Calculated properties

Calculations on the polar dissociation of an isolated CHBrI₂ molecule to CHI₂⁺ and Br⁻ by electron impact with r²SCAN-D4//ωB97X-D3(BJ) (remark: not checked against measurements) yield a thermochemical threshold at 0 K of 6.81 eV.
Calculations on V_O near the interface of orthorhombic Hf₀.₅Zr₀.₅O₂ with its (100) face on amorphous SiO₂ (1.8 Å from interface 1 on the o-Hf₀.₅Zr₀.₅O₂ side, site with 2 Hf and 1 Zr neighbours) with r²SCAN (remark: one site in one model; shallow levels aren't counted; the defect moves or rebonds away from this site) yield a thermodynamically stable charge state at E_F = E_VBM of orthorhombic Hf₀.₅Zr₀.₅O₂ of 2 e and a stable charge state (E_F at CBM of orthorhombic Hf₀.₅Zr₀.₅O₂) of -2 e.